{"formula": "(10-10) PdMnS2 surface", "sg": "No. 166", "case": "3.6 Å film", "xc": "HISS", "largest single-site spin moment (m_max) [Bohr magnetons]": 3.871}
{"formula": "AuAgSr2O4", "sg": "No. 12", "case": "neutral Ag-on-Sr antisite (AgSr), 24-atom cell", "xc": "MS0", "largest single-site spin moment (m_max) [Bohr magnetons]": 0.225}
{"formula": "VSnO4", "sg": "I41md", "xc": "HSE03", "largest single-site spin moment (m_max) [Bohr magnetons]": 0.893}
{"formula": "Sr2FeTaO6", "case": "(010) film, about 11 Å thick, with S for the outermost O", "xc": "HISS", "remark": "doubtful: the result may owe much to the strain of another method's geometry", "largest single-site spin moment (m_max) [Bohr magnetons]": 4.231}
{"formula": "Na2MnBr2Cl2", "sg": "Pmm2", "xc": "LDA", "largest single-site spin moment (m_max) [Bohr magnetons]": 4.302}
{"formula": "CoFCl", "sg": "No. 11", "xc": "HSE06", "largest single-site spin moment (m_max) [Bohr magnetons]": 2.687}
{"formula": "(110) GaCo2Ge surface", "sg": "No. 225", "case": "4.0 Å film", "xc": "r2SCAN", "remark": "doubtful", "largest single-site spin moment (m_max) [Bohr magnetons]": 1.262}
{"formula": "K4RhO5", "sg": "I4", "xc": "r2SCAN", "largest single-site spin moment (m_max) [Bohr magnetons]": 1.257}
{"formula": "TiLiRb2Cl6", "sg": "No. 164", "xc": "BEEF-vdW", "largest single-site spin moment (m_max) [Bohr magnetons]": 0.866}
{"formula": "(0001) AmCl3 surface", "sg": "No. 176", "case": "8.2 Å film", "xc": "GAM", "largest single-site spin moment (m_max) [Bohr magnetons]": 6.316}
{"formula": "Na2H4NiSe2O10", "sg": "No. 2", "xc": "PBEsol", "largest single-site spin moment (m_max) [Bohr magnetons]": 1.592}
{"formula": "V2Ca3O8", "sg": "No. 12", "case": "Te incorporated on the Ca sublattice (Te_Ca) (site 2 of 2), 1 in 12", "xc": "PBEsol", "remark": "doubtful: two programs disagree under PBEsol", "largest single-site spin moment (m_max) [Bohr magnetons]": 0.380}